{"compound": "a 6-atom In cluster on α-cristobalite SiO2(101) with 4.9 F per nm²", "system": "lowest form found, unreacted with the surface", "method": "r2SCAN+rVV10", "remark": "this method missed its lab check; rests on an intact structure that is metastable against reacting with the surface", "fragmentation energy into adsorbed clusters of 3 and 3 atoms [eV]": 3.00}
{"compound": "Ru_6/TiC(100) (clean surface)", "system": "most favorable adsorption geometry found, cluster unreacted with the surface", "method": "DFT-PBEsol", "remark": "the same calculation in r2SCAN+rVV10 missed its lab check; rests on an intact structure that is metastable against reacting with the surface", "fragmentation energy into adsorbed clusters of 3 and 3 atoms [eV]": 4.28}
{"compound": "a 6-atom Pt cluster on bare β-Mo2N(001)", "system": "lowest form found, unreacted with the surface", "method": "RPBE", "remark": "the same calculation in r2SCAN+rVV10 missed its lab check; rests on an intact structure that is metastable against reacting with the surface; a cluster changed between flat and heaped in this method", "fragmentation energy into adsorbed clusters of 3 and 3 atoms [eV]": 0.89}
{"compound": "Mo_6/NiAl(110) (clean surface)", "system": "most favorable adsorption geometry found, cluster unreacted with the surface", "method": "r2SCAN+rVV10", "remark": "this method missed its lab check; a larger cell may hold a lower, longer shape; rests on an intact structure that is metastable against reacting with the surface", "fragmentation energy into adsorbed clusters of 3 and 3 atoms [eV]": 2.08}